Simulation summary

At the DD-PBE0 on HSE06 geometries level, C<sub>i</sub>–Sn<sub>Si</sub> in diamond cubic Si (Fd-3m, #227) (charge +1, spin 1/2, about Cs symmetry, nucleus: Si with 1 C at 1.83 Å, 3 Si at 2.33 to 2.65 Å and 1 Sn at 2.70 Å, 1.83 Å from the atom with the most spin) (remark: sensitive to the k-mesh) shows a Voronoi atomic spin population ρ of 0.018 electrons.